Computed values

formula & system & method & remark & W-H bond distance [Å] & smallest bond length d(W–W) [Å] & upper end of the W–W bond-length range [Å] \\
\hline
bare W(110) & surface W atom (bonded to 2 H and 10 W; level with the adsorbate-free surface's top heavy atom) beside the adsorbed product of the step H2 → H* + H* (H2 dissociates at a bond to H), coverage 0.88 per nm² & r2SCAN+rVV10 & the product may have lower forms & 1.91 & 2.69 & 3.16 \\